DFT results

| Crystal | Space group | Case | Theory | Remark | Result |
|---|---|---|---|---|---|
| SrCu7O12 | No. 204 | F_{O} center, sublattice concentration 1/24 | MS-B86bl | doubtful: it includes the strain energy of another functional's geometry | substitution energy -1.80 eV |
| hexagonal copper(II) sulphide | - | neutral V_{Cu} center (3-fold site), 36-atom host supercell, S-rich regime | PET-MAD-S 1.6 (machine-learned potential) | - | E_form 0.25 eV |